Calculated properties

According to HSE06 hybrid DFT, the (010) surface of AgInTiS3 [Cmcm] (15.1 Å film) has a conduction band minimum below the vacuum level of 4.05 eV.
At the HISS level, a (110) film of RbK4F5 (about 11 Å thick ({321} on the underlying cubic axes), with Na for the outermost K) shows a conduction band minimum below the vacuum level of 0.96 eV.
According to HISS, a (110) film of CaSnO₃ (calcium stannate) (~12 Å thick, indexed on the ordered crystal's axes, outermost Ca replaced by Sr) (remark: doubtful: the cells may differ in a second way, such as a distortion that only some of them made, so their differences needn't come from the stated change) has a conduction band minimum below the vacuum level of 2.56 eV.
According to r2SCAN meta-GGA, a sheet of InSbGeTe4 [R3m] (1 layer) (remark: doubtful) has a conduction band minimum below the vacuum level of 4.93 eV.
According to DFT-LDA, the (0001) surface of Mg₃V₂O₈ (magnesium orthovanadate) [R-3m] (t_film = 4.6 Å) has a conduction band minimum below the vacuum level of 3.72 eV.
At the DFT (PBEsol) level, the (001) surface of ZrTaO4 [P21/c] (10.5 Å film) shows a conduction band minimum below the vacuum level of 3.67 eV.
At the HSE03 level, In₅PAs₄ (100) [Imm2] (t_film = 8.5 Å) shows a conduction band minimum below the vacuum level of 3.89 eV.
At the MS-B86bl level, the (001) surface of CuSbS2 [C2/c] (5.3 Å film) shows a conduction band minimum below the vacuum level of 4.22 eV. Experimentally, CuSbS2 (Pnma) has an electron affinity of 3.43 eV (XPS).
At the HSE06 hybrid DFT level, Pb₄SSe₂Te (110) [P4/mmm] (t_film = 9.2 Å) shows a conduction band minimum below the vacuum level of 3.59 eV.
According to HISS, MnYCsBr₆ (11-20) [P312] (t_film = 14.0 Å) has a conduction band minimum below the vacuum level of 2.58 eV.
At the r²SCAN+D3(BJ) level, a sheet of Al₂Te₅ [C2/m] (3-layer) shows a conduction band minimum below the vacuum level of 3.69 eV.
At the DFT (PBEsol) level, ErH₃O₃ (0001) [P6₃/m] (t_film = 5.2 Å) (remark: not the ground state; doubtful: the run may have ended in a false, metastable or unconverged electronic or spin state) shows a conduction band minimum below the vacuum level of 4.39 eV.
At the HSE06 hybrid DFT level, a sheet of InCrS3 shows a conduction band minimum below the vacuum level of 4.71 eV.
At the r2SCAN meta-GGA level, the (001) surface of SnSSe [F-43m] (10.6 Å film) shows a conduction band minimum below the vacuum level of 5.20 eV.
At the HSEsol level, ZnCd₅Te₆ (10-10) [P31m] (t_film = 6.8 Å) shows a conduction band minimum below the vacuum level of 3.42 eV.
According to DFT-LDA, ZrLa₂CaO₆ (010) [P2₁/c] (t_film = 9.0 Å) has a conduction band minimum below the vacuum level of 2.49 eV.
At the r²SCAN+D3(BJ)-ATM level, IrTaO₄ (001) [C2/m] (t_film = 12.7 Å) shows a conduction band minimum below the vacuum level of 3.77 eV.
At the DFT (PBEsol) level, ZnSr₂NAs (010) [P2₁/m] (t_film = 6.0 Å) shows a conduction band minimum below the vacuum level of 2.90 eV.
According to TM, the (100) surface of TeO₂ (tellurium dioxide) [Fdd2] (t_film = 9.7 Å) has a conduction band minimum below the vacuum level of 3.56 eV.
At the DFT (PBEsol) level, Au₂SrSiSe₄ (010) [I222] (t_film = 19.3 Å) shows a conduction band minimum below the vacuum level of 4.10 eV.
According to DFT (PBEsol), MnKRbF₆ (110) [F-43m] (t_film = 5.9 Å) has a conduction band minimum below the vacuum level of 4.39 eV.
According to DFT (PBEsol), the (001) surface of KAsF₆ (potassium hexafluoroarsenate) [C2/m] (t_film = 12.6 Å) has a conduction band minimum below the vacuum level of 4.16 eV.
At the DFT (PBEsol) level, the (10-10) surface of CsK2At3 [P-3m1] (9.0 Å film) shows a conduction band minimum below the vacuum level of 2.17 eV.
At the DFT (PBEsol) level, MgH₂OCl₂ (001) [Pnma] (t_film = 16.9 Å) shows a conduction band minimum below the vacuum level of 3.54 eV.
At the DFT (PBEsol) level, a sheet of TiSn4S5Se5 (remark: doubtful: it relaxed to a cell whose proportions differ from the given one's by over 8%) shows a conduction band minimum below the vacuum level of 5.71 eV.
According to sX-LDA, a (010) film of Zn₃Sr₂O₅ (~8 Å thick, indexed on the ordered crystal's axes, outermost Zn replaced by Hg) has a conduction band minimum below the vacuum level of 3.53 eV.
According to r²SCAN+D3(BJ)-ATM, BaLi₂GeO₄ (100) [I-42m] (t_film = 10.8 Å) has a conduction band minimum below the vacuum level of 2.43 eV.
According to DFT (PBEsol), the (100) surface of InAlPAs [Pmn21] (6.1 Å film) has a conduction band minimum below the vacuum level of 4.80 eV.
At the DFT (PBEsol) level, Cl(Br) in a sheet of Sr₂SeBr₂ (sublattice concentration 1/14) (remark: doubtful) shows a conduction band minimum below the vacuum level of 3.31 eV.
At the SG4 level, ZnCd₂S₂Te (010) [Imm2] (t_film = 8.4 Å) shows a conduction band minimum below the vacuum level of 4.03 eV.
According to DFT (PBEsol), a sheet of Sb2Se2S (remark: doubtful) has a conduction band minimum below the vacuum level of 4.52 eV.
At the r²SCAN+D3(BJ)+SOC level, a sheet of MgI₂ (magnesium iodide) [P3m1] (1 monolayer) shows a conduction band minimum below the vacuum level of 2.44 eV.